When the band of the antisymmetric Mo-Cl stretch of Cl bonded to Hf and Mo (one mode per cell) at the reacting site after the step O-H* + MoOCl4 → O-MoOCl3* + HCl on HfO2(-111) (monoclinic, hydroxylated, terminal OH 2.3/nm², bridging OH 2.3/nm²) (cell covering 1.3 square nanometres) is calculated with r2SCAN+rVV10 (remark: such values missed their lab check in r2SCAN+rVV10; other bonds also changed, which the equation doesn't show; the product may have lower forms; less sure, as it couples to atoms that were held), the harmonic frequency is 354 1/cm and the harmonic vibrational frequency upon H-to-D isotopic substitution is 353 1/cm.

We ran rev-vdW-DF2//r2SCAN+rVV10 on the reaction O-Si(OEt)3* + H2O2 → O-Si(OEt)2(OOH)* + EtOH (co-reactant's ligand exchange; following O-H* + Si(OEt)4 → O-Si(OEt)3* + EtOH; the grafted Si is bonded to one O of the surface) on OH-terminated α-cristobalite SiO2(101) with 4.9 OH nm⁻² as single silanols (calculated in a cell of 1.63 square nanometers) (remark: r2SCAN+rVV10 missed its lab check on barriers; a lower path may exist) and found that its E_a (from the adsorbed state) is 1.08 eV, its E(TS) − E(separated reactants) is 0.44 eV, its E_a,rev (from adsorbed products) is 0.81 eV and its overall barrier E_b (biggest climb from any state to a downstream state, up to and including desorption) is 1.11 eV.